Calculated properties

Task: estimate the rev-vdW-DF2 result for solid Y(thd)3(bipy) (molecular crystal, space group P-1, Z = 2 in the primitive cell, hypothetical structure based on the Dy analogue) (remark: this method missed its lab check on differences between like compounds; melting and decomposition are ignored; this method overstates metal-organics' vapor pressures, on average over tenfold; this functional's sublimation energies depend on the pseudopotentials).
Answer: vapour pressure at 25 °C expressed as log₁₀(p/Pa) -12.5, vapour pressure at 175 °C expressed as log₁₀(p/Pa) -0.7, vapour pressure at 225 °C expressed as log₁₀(p/Pa) 1.7, vapour pressure at 275 °C expressed as log₁₀(p/Pa) 3.5 and T_sub(P_vap = 1 Torr) 510 K

Task: estimate the PBE0-D4//rev-vdW-DF2 result for solid Hf(C8H13O3)4 (C8H13O3 has SMILES CC([O-])=CC(=O)OC(C)(C)C) (molecular crystal, space group I41/a, 2 formula units per primitive cell, hypothetical packing copied from the Zr analogue) (remark: the same calculation in rev-vdW-DF2 missed its lab check on differences between like compounds; melting and decomposition are ignored; this method overstates metal-organics' vapor pressures, on average over tenfold; a very soft mode may overstate the entropy and pressure).
Answer: vapour pressure at 25 °C expressed as log₁₀(p/Pa) -6.8 and vapour pressure at 200 °C expressed as log₁₀(p/Pa) 3.6

Task: estimate the r²SCAN+rVV10//rev-vdW-DF2 result for solid Fe(C14H16) (C14H16 has SMILES CC(CCc1ccc[cH-]1)c1ccc[cH-]1) (molecular crystal, space group P21/c, 4 formula units per primitive cell) (remark: the same calculation in rev-vdW-DF2 missed its lab check on differences between like compounds; melting and decomposition are ignored).
Answer: vapour pressure at 25 °C expressed as log₁₀(p/Pa) -1.7, vapour pressure at 75 °C expressed as log₁₀(p/Pa) 0.9, vapour pressure at 125 °C expressed as log₁₀(p/Pa) 2.7 and T_sub(P_vap = 1 Torr) 381 K

Q: What does r²SCAN-D4//rev-vdW-DF2 give for solid Mg2(C8H11N2)2(tBu)2 (C8H11N2 has SMILES CC(C)N=Cc1ccc[n-]1) (molecular crystal, space group P-1, 1 formula unit per primitive cell) (remark: the same calculation in rev-vdW-DF2 missed its lab check on differences between like compounds; melting and decomposition are ignored; this method overstates metal-organics' vapor pressures, on average over tenfold)?
A: The vapour pressure at 25 °C expressed as log₁₀(p/Pa) is -5.8, the vapour pressure at 125 °C expressed as log₁₀(p/Pa) is 0.5, the vapour pressure at 175 °C expressed as log₁₀(p/Pa) is 2.6, the vapour pressure at 225 °C expressed as log₁₀(p/Pa) is 4.3 and the T_sub(P_vap = 1 Torr) is 436 K.

Q: What does PBE0-D4//rev-vdW-DF2 give for solid Cr(C6H7N)(CO)3 (C6H7N has SMILES Nc1ccccc1) (molecular solid crystallizing in P-1, primitive cell containing 2 formula units) (remark: the same calculation in rev-vdW-DF2 missed its lab check on differences between like compounds; melting and decomposition are ignored; this method overstates metal-organics' vapor pressures, on average over tenfold)?
A: The vapour pressure at 25 °C expressed as log₁₀(p/Pa) is -3.8, the vapour pressure at 125 °C expressed as log₁₀(p/Pa) is 1.2, the vapour pressure at 175 °C expressed as log₁₀(p/Pa) is 2.8, the vapour pressure at 225 °C expressed as log₁₀(p/Pa) is 4.1 and the T_sub(P_vap = 1 Torr) is 425 K.

Task: estimate the rev-vdW-DF2 result for solid Zn2(C5Me5)2 (molecular solid crystallizing in P-1, primitive cell containing 2 formula units) (remark: this method missed its lab check on differences between like compounds; melting and decomposition are ignored; this method overstates metal-organics' vapor pressures, on average over tenfold; a very soft mode may overstate the entropy and pressure; this functional's sublimation energies depend on the pseudopotentials).
Answer: vapour pressure at 100 °C expressed as log₁₀(p/Pa) -0.3

Q: What does r²SCAN-D4//rev-vdW-DF2 give for solid In2(C4H7O3)2(Me)4 (C4H7O3 has SMILES COC(=O)C(C)[O-]) (molecular crystal, space group P1, 1 formula unit per primitive cell) (remark: the same calculation in rev-vdW-DF2 missed its lab check on differences between like compounds; melting and decomposition are ignored; this method overstates metal-organics' vapor pressures, on average over tenfold; a very soft mode may overstate the entropy and pressure)?
A: The vapour pressure at 25 °C expressed as log₁₀(p/Pa) is 0.7, the vapour pressure at 75 °C expressed as log₁₀(p/Pa) is 3.5, the vapour pressure at 125 °C expressed as log₁₀(p/Pa) is 5.5 and the T_sub(P_vap = 1 Torr) is 321 K.

Task: estimate the rev-vdW-DF2 result for solid Ni(C12H28NP2STe)2 (C12H28NP2STe has SMILES CC(C)P(=S)(N=P([Te-])(C(C)C)C(C)C)C(C)C) (molecular crystal, space group P-1, Z = 1 in the primitive cell) (remark: this method missed its lab check on differences between like compounds; melting and decomposition are ignored; this method overstates metal-organics' vapor pressures, on average over tenfold; this functional's sublimation energies depend on the pseudopotentials).
Answer: vapour pressure at 300 °C expressed as log₁₀(p/Pa) 0.6